Calculated properties

Compound  Case  Functional  Remark  Result
SiH(CH<sub>3</sub>)<sub>3</sub>(ads) → SiH(CH<sub>3</sub>)<sub>2</sub>(ads) + CH<sub>3</sub>(ads) on O-covered Ru(0001), initial O coverage 9.8 atoms nm⁻²  slab cell with a surface area of 1.02 nm²  harmonic transition-state theory on rev-vdW-DF2  this method missed its lab check on clean surfaces' barriers; the barrier may be too high, as the path starts above the reactants' lowest state; the layer rearranges into a higher form than its reference, and a lower one may exist; DFT didn't follow the whole path; may be too fast, as any rise to the separated fragments isn't counted  log10 of the forward rate constant in s⁻¹ (200 °C) -5.6; log10 of the forward rate constant in s⁻¹ (300 °C) -2.7; log10 of the forward rate constant in s⁻¹ (400 °C) -0.7
the reaction hfac* + CH3OH* → Hhfac* + CH3O* on Ir(211)  Hhfac: hexafluoroacetylacetone (enol), hfac: hexafluoroacetylacetonate  harmonic transition-state theory on r2SCAN+rVV10//rev-vdW-DF2  the same calculation in rev-vdW-DF2 missed its lab check on barriers  log10 of the forward rate constant in s⁻¹ (200 °C, per site at unit coverages) 11.0; log10 of the forward rate constant in s⁻¹ (300 °C, per site at unit coverages) 11.0; log10 of the forward rate constant in s⁻¹ (400 °C, per site at unit coverages) 11.1; log10 of the backward rate constant in s⁻¹ (300 °C, per site at unit coverages) 8.1